A neutral missing phosphorus atom (VP) (next to 3 Al and 1 In) in Al5InP6 (C222) (24 atoms/cell) was studied in SOGGA11-X, where its calculated widest gap near the Fermi level equals 1.770 eV and its calculated gap between filled and empty levels equals 0.000 eV.
Within HSE06, Se substituting for O (4-fold site) in Zn4B6O13 (I-43m) (7.69% Se) is found to have a lattice constant a of 7.678 Å, a mean distance from the doped site to its 4 nearest neighbours of 2.374 Å and a change in volume per atom of 8.735 %.
a (110)-oriented AuRuTa surface (I4mm) (9.3-Å-thick slab) was studied in PBEsol, where its surface energy equals 2.14 J/m².
Within PBEsol, a substitutional boron impurity at the silicon site (BSi) (site 2 of 2) in C2HfSi (P6_3mc) (1/12 substitution) is found to have a substitution energy of 3.33 eV.
Within PBEsol, AuTa2W (Ama2) is found to have a volume of 16.8 Å³ per atom.
LiS (Fmmm) was studied in optB88-vdW, where its volume equals 21.5 Å³ per atom.
Within r2SCAN+D3(BJ)-ATM, a (110)-oriented Au2ScZn surface (Fm-3m) (6.9-Å-thick slab) is found to have a density of states within about 0.2 eV of the Fermi level of 0.443 states/eV per atom.
Within PBEsol, a neutral missing titanium atom (VTi) (15-fold site) in NSnTi3 (Cmcm) (30-site supercell, all Δμ = 0 relative to the elemental phases) is found to have a formation energy of 2.77 eV.
Within OFR2, a (100)-oriented CGeSi surface (I-4m2) (10.0-Å-thick slab) is found to have a density of states within about 0.2 eV of the Fermi level of 0.182 states/eV per atom.
Within OFR2, AuCu4 (I4/mmm) is found to have a density of states within about 0.2 eV of the Fermi level of 0.301 states/eV per atom.
HfMoZr (I4mm) was studied in HSEsol, where its density of states within about 0.2 eV of the Fermi level equals 1.136 states/eV per atom and its mean Fermi velocity equals 3.691 10⁵ m/s.
Sb substituting for Mg (site 2 of 3) in Mg3CdZn4S8 (Cm) (1 in 6) was studied in r2SCAN+D3(BJ), where its net spin moment of the cell equals 1 μB and its largest spin moment on one atom equals 0.312 μB.
a (11-20)-oriented HgS3SeZn3 surface (R3m) (9.8-Å-thick slab) was studied in r2SCAN, where its electron affinity equals 4.15 eV.
Co2HfLi3Ti2 (Ama2) was studied in MACE-MPA-0 (machine-learned potential), where its formation energy equals -0.01 eV per atom.
Within PBEsol, La3IrO7 (Cmcm) is found to have a bulk modulus of 126 GPa.
Within PET-OMAD-S (machine-learned potential), Mo2OsTe4 (P-1) is found to have a volume of 24.6 Å³ per atom.
Al3MnSi2Y3 (P-62m) was studied in SevenNet-0 (machine-learned potential), where its formation energy equals -0.63 eV per atom.
a (11-20)-oriented AsBa2GePd6 surface (R-3m) (10.0-Å-thick slab) was studied in PBEsol, where its surface energy equals 0.96 J/m².
Within HSE06, AuIn3 (Fm-3m) (remark: doubtful: it includes the strain energy of another functional's geometry) is found to have an energy of mixing from Au and In in the Im-3m structure of 38.41 meV/atom.
A neutral missing iodine atom (VI) in Br4I2K2Te (C2/m) (36 atoms/cell) was studied in r2SCAN+rVV10, where its net spin moment of the cell equals 1 μB and its largest spin moment on one atom equals 0.333 μB.
AlMn2Mo (P4/mmm) was studied in PET-OMat-S (machine-learned potential), where its bulk modulus equals 204 GPa.
Within PBEsol, B4Mg2Rh5 (Fmmm) is found to have a density of states within about 0.4 eV of the Fermi level of 0.310 states/eV per atom, a shear modulus (Hill average) of 79.34 GPa, a Young's modulus (Hill average) of 207.2 GPa and a Poisson's ratio (Hill average) of 0.306.
The (10-10) surface of La3Pt2In3 (P-62m) (13.5 Å film) was studied in r2SCAN, where its surface energy equals 1.14 J/m².
AsLaP (P2_1/c) was studied in PET-MAD-S 1.6 (machine-learned potential), where its bulk modulus equals 60 GPa.
The (0001) surface of MnFe3 (P63/mmc) (5.8 Å film) was studied in MEAM (force field), where its surface energy equals 1.90 J/m².
Within HSE06, a neutral sulfur-on-lead antisite defect (SPb) (next to 5 S and 1 Se) in Pb7S6Se (R-3) (28 atoms/cell) is found to have a calculated widest gap near the Fermi level of 0.886 eV and a calculated gap between filled and empty levels of 0.886 eV.
Within PET-OMat-S (machine-learned potential), Ti6Mo2AlCo3 (Cmmm) is found to have a volume of 14.6 Å³ per atom.
A neutral argon interstitial (Ar_i) in AuRu2Y5 (Fmmm) (32-site supercell, all Δμ = 0 relative to the elemental phases) was studied in r2SCAN+SOC (remark: doubtful: it includes the strain energy of another functional's geometry), where its formation energy equals 3.55 eV.
An ultrathin sheet of CoI3 (R-3) (3 layers thick) was studied in r2SCAN+rVV10 (remark: doubtful), where its electron effective mass equals 6.16 electron masses.
The (100) surface of ZrGaSe (P4/nmm) (7.3 Å film) was studied in HISS, where its calculated band gap equals 0.00 eV.
a (100)-oriented CuOPU surface (P4/nmm) (7.4-Å-thick slab) was studied in r2SCAN, where its magnetic moment equals 0.51 μB per atom.
Within r2SCAN+rVV10, Hf5N4 (R-3m) is found to have a density of states within about 0.4 eV of the Fermi level of 0.400 states/eV per atom.